When Mg3Y4Ag (space group P4/mmm) is calculated with GGA-PBEsol, the computed band-gap energy is 0.00 eV.